Computed values

[r2SCAN+rVV10] amorphous phase of GeS2, one CO molecule, site of lowest insertion energy in one supercell, nearest atom of the unperturbed glass 3.59 Å from its center, tightest contact O–S 3.32 Å, thermal motion neglected (remark: a learned potential made the glass): largest harmonic wavenumber of the guest species with the host immobilized = 2170 1/cm, 2nd highest guest harmonic frequency in the frozen-host approximation = 100 1/cm, 3rd highest harmonic vibrational wavenumber of the guest in the rigid glass = 70 1/cm, ω_harm of the guest (4th highest mode, fixed host) = 50 1/cm, ω_harm of the guest (5th highest mode, fixed host) = 40 1/cm
[r2SCAN+rVV10//rev-vdW-DF2] reaction IrCp(CO)2* → IrCp(CO)* + CO* on Ir(111) precovered with 1.2 (Cp) per nm², cell cross-section 1.61 nm^2 (remark: the same calculation in rev-vdW-DF2 missed its lab check on clean surfaces' barriers; it binds differently on the clean surface): ΔE_TS relative to the clean surface (gas-phase reference for both) = 0.37 eV
[RPBE on r2SCAN geometries] Pt_Ti substitutional defect in amorphous TiN, mean value over the sites sampled (remark: not checked against measurements; a learned potential made the glass; only 1 site gave a value; sites were chosen for an easy hop of the host's atom): binding energy to a neighboring Ti vacancy (positive = attractive) = 0.06 eV, E_a(vacancy hop) − E_a(Ti self-hop), from barrier difference minus vacancy binding = -0.31 eV
[HSE06] 4H-CSi, silicon vacancy complexed with an oxygen interstitial defect (V(Si)–O(i)), h configuration on the Si sublattice, M(q = +1) = 1 μ_B, M(q = 0) = 0 μ_B (remark: the same atoms are lower as another defect; the spin is unsure; may be a broken-symmetry spin state): ε(+1/0) − E_v = 0.70 eV, E_c − ε(+1/0) = 2.44 eV